Calculated properties

[RPBE//rev-vdW-DF2] O atom adsorbed on the Si-terminated TaSi2(10-12) surface (remark: the same calculation in rev-vdW-DF2 missed its lab check; the surface itself rearranges): energy of formation from H2O(g) and H2(g) = -1.01 eV
[rev-vdW-DF2] *CH3C(CH2)C(CH2)CH2 + *O → *CH3C(CH)C(CH2)CH2 + *OH on Ru(10-15) (remark: this method missed its lab check): activation energy Ea (reference: reactants adsorbed separately) = 1.76 eV
[r2SCAN + T-matrix and Boltzmann transport] 4H-silicon carbide in P63mc, Se_C defect, 4H, C h-site, charge state 0, isotropic average (remark: this method missed its lab check; rough, as it's largely extrapolated to long waves): kL (300 K, defect conc. 1e21 cm⁻³) = 65.5 W/m-K
[r2SCAN+rVV10] Si(111), with one H on each top Si atom, etch step (*Si)3SiH + HF(g) + NH3(g) → (*Si)3SiF + H2(g) + NH3(g) (HF replacing H, with NH3 as the proton's relay), 1.15 nm² cell (remark: not checked against measurements): E_ads of both molecules together before reaction (negative if bound) = -0.86 eV, energy of reaction between the separated reactants and the separated products = -1.02 eV, energy of the adsorbed products relative to the separated reactants, before desorption = -1.21 eV, total desorption energy of both gaseous products = 0.19 eV
[ωB97M-V//ωB97X-D3(BJ)] gas-phase ligand exchange Al(CH3CH(CH3)O)(CH3)2 + AlH3 → AlH(CH3)2 + AlH2(CH3CH(CH3)O) (remark: not checked against measurements): enthalpy change from reactants to products at 298 K = 3.4 kJ mol⁻¹, ΔG_rxn (100 °C, 1 bar) = -2.9 kJ mol⁻¹, ΔG_rxn (200 °C, 1 bar) = -5.1 kJ mol⁻¹, ΔG_rxn (300 °C, 1 bar) = -7.3 kJ mol⁻¹, ΔG_rxn (400 °C, 1 bar) = -9.6 kJ mol⁻¹
[PBEsol on r2SCAN+rVV10 geometries] La substituting for Zn at the 180° domain wall on (21-30) in wurtzite ZnO, IDB*, kink density 1 per 2.5 cells, wall displacement via kink migration, charge +1, wall coverage one defect per 89 Å² (remark: not checked against measurements; uncorrected for its images' field, which can attract the wall): defect–domain-wall binding energy (positive = attractive) = 0.106 eV, defect energy offset between the two domains, magnitude = 0.000 eV
[ωB97M-V//PBE0-D3(BJ)] the gas-phase reaction Nb(N(CH3)2)5 → Nb(CH3NCH2)(N(CH3)2)3 + HN(CH3)2 (remark: not checked against measurements): molar enthalpy of reaction at 298 K = 73.8 kJ mol⁻¹
[transition-state theory on rev-vdW-DF2//r2SCAN+rVV10] clean TiN (100) facet, reaction [C6H6N]* + MoOF4 → F* + [C6H6N]MoOF3* at a full inhibitor layer of aniline (bound by aniline → C6H6N* + ½ H2; 4.5 per nm²), A = 1.78 nm², P = 10 Pa (remark: not checked against measurements; from a constrained structure, not a true saddle; in the adsorbed product the ligand only bridges to the surface; other bonds change too; the adsorbed precursor is ionized, so this holds only at about one per cell; the top may be a constrained point on the way into the layer; with estimated vibrations): log10 of the site-normalised net rate (s⁻¹) at 250 °C, parallel reactions not considered = -10.6, log10 of the site-normalised net rate (s⁻¹) at 400 °C, parallel reactions not considered = -8.2, log10 of the site-normalised net rate (s⁻¹) at 550 °C, parallel reactions not considered = -6.8
[ωB97X-D3(BJ)] the gas-phase ligand exchange Rh(CH2CHCH2)3 + SiH2I2 → Rh(CH2CHCH2)2I + SiH2ICH2CHCH2: Δ‡S at 298 K and 1 bar (singlet PES, referenced to separated reactants) = -192.2 J/(mol K), zero-point energy correction to the activation enthalpy from separated reactants (singlet pathway) = 7.1 kJ mol⁻¹
[optB88-vdW//rev-vdW-DF2] Zn(iPr-amd)(C2H5) adsorbed on Co(0001), iPr-amd: N,N'-diisopropylacetamidinate (remark: the same calculation in rev-vdW-DF2 missed its lab check on binding energies): harmonic Gibbs free energy of adsorption at 10 Pa and 200 °C = -0.76 eV, harmonic Gibbs free energy of adsorption at 10 Pa and 300 °C = -0.42 eV, harmonic Gibbs free energy of adsorption at 10 Pa and 400 °C = -0.09 eV
[HSE06-D3(BJ) on r2SCAN+rVV10 geometries] two-layer PtSe2 with antiparallel alignment and atomic planes ordered AbC AcB from bottom to top, registry given bottom first, anions in caps (remark: not checked against measurements): dipole potential step (upper vacuum relative to lower vacuum) = 85.2 mV
[HSE06 ΔSCF on r2SCAN geometries] alpha-Al2O3 in R-3c, C on Al's site next to Ge on Al's site, charge +2, atom: O with 1 C at 1.30 Å and 1 Al at 2.02 Å, 1.3 Å from the defect (remark: such values missed their lab check): O 1s core-level shift relative to the perfect crystal = 3.16 eV